Formula	Symmetry	Case	Functional	Result
WRh5	#189	-	DFT-r2SCAN	lattice parameter along the a axis 4.718 Å; c lattice constant 4.342 Å
(001) CaLa2Zn surface	#71	thickness t = 18.4 Å	HSEsol+SOC	density of states N(E) averaged over approximately EF ± 0.2 eV 1.012 states/eV per atom